Computed values

## gaseous SiFCl2I, name: dichlorofluoroiodosilane
ωB97X-D3(BJ) results
energy of zero-point vibrations: 0.216 eV
minimum harmonic frequency ω_min: 123 cm-1
largest harmonic wavenumber: 932 cm-1

## gaseous Hf(OEt)2⁺, doublet, cation of: diethoxohafnium
ωB97X-D3(BJ) results
energy of zero-point vibrations: 3.861 eV

## gaseous Ir(NMe2)2⁺, triplet, cation of: bis(dimethylamido)iridium
ωB97X-D3(BJ) results
remark: a ground state's spin is unsure
energy of zero-point vibrations: 4.498 eV

## gaseous Ti(iPr)(OMe)3⁻, doublet, anion of: isopropyltrimethoxotitanium
ωB97X-D3(BJ) results
energy of zero-point vibrations: 5.819 eV

## gaseous SiCl, name: chlorosilylidyne radical
ωB97X-D3(BJ) results
energy of zero-point vibrations: 0.034 eV
ω_harm: 544 cm-1

## gaseous VO(OH)⁻, quartet, anion of: hydroxooxovanadium
ωB97X-D3(BJ) results
energy of zero-point vibrations: 0.390 eV

## gaseous SnCl4(PH3)⁺, doublet, in loosely held pieces, cation of: tetrachloro(phosphine)tin
ωB97X-D3(BJ) results
remark: DFT may falsely share the charge between the ion's pieces
energy of zero-point vibrations: 0.865 eV

## gaseous Cr(CO)5, name: pentacarbonylchromium
ωB97X-D3(BJ) results
energy of zero-point vibrations: 1.156 eV